GFN1-xTB (tight binding) gives orthorhombic GeSi5 (Pmma) (-2.4% uniaxial strain along [010], other dimensions held) (remark: doubtful: the gap is so narrow that the bands may be inverted) an electron effective mass of 0.34 m_0.

DFT-LDA gives trigonal ordered AlTe0.25Se0.25S0.5 (P3m1) (on the lattice of Ga4TeSeS2) a computed band gap of 0.40 eV.

GGA-PBEsol gives orthorhombic AgAuSe (Cmcm) (on the lattice of AgAuS) (remark: without LO-TO splitting) an ω_max(Γ) of 228 cm^-1.

PBE0 gives orthorhombic AlBN2 (Pmm2) (at 4.5 GPa) a computed direct gap Eg,dir of 4.630 eV.